First-principles data

hexagonal YNi₂Al₃ [P6/mmm] by r2SCAN -> formation energy per atom -0.7 eV/atom
cubic LiBeTiF₇ [P2₁3] by r2SCAN+U -> formation energy per atom -3.5 eV/atom
tetragonal iron(II) molybdate (FeMoO₄) [I4₁md] by r2SCAN+U -> formation energy per atom -1.8 eV/atom; vs experimental value: FeMoO4 (monoclinic, C2/m): formation enthalpy -1060.2 kJ/mol (298 K)
LaNbSn2 [C2/m] by r2SCAN -> formation energy per atom -0.5 eV/atom
triclinic YScZrO₅ [P1̄] by r2SCAN -> formation energy per atom -3.8 eV/atom
monoclinic V₂Au₃P₃ [C2/m] by r2SCAN+rVV10 -> formation energy per atom -0.4 eV/atom
GdSbO3 [Pnma] by r2SCAN -> formation energy per atom -2.4 eV/atom
monoclinic Ta₂SiO₇ [P2₁] by r2SCAN+rVV10 -> formation energy per atom -3.0 eV/atom
monoclinic ordered Ge₀.₆₂₅Si₀.₃₇₅O₂ [C2] by r2SCAN -> formation energy per atom -2.2 eV/atom
orthorhombic HoFeC₂ [Amm2] by r2SCAN -> formation energy per atom -0.3 eV/atom
triclinic BaHfSnTe₅ [P1̄] by r2SCAN -> formation energy per atom -0.9 eV/atom
orthorhombic CuP₃Se₂S₆ [P2₁2₁2] by r2SCAN -> formation energy per atom -0.2 eV/atom